Simulation summary

RPBE on r2SCAN geometries gives an La atom occupying an Nb site in amorphous NbN (average over sites) (remark: not checked against measurements; a learned potential made the glass; some hops differ from the host atom's; sites were chosen for an easy hop of the host's atom) a binding energy to a neighboring Nb vacancy (positive = attractive) of 0.95 eV.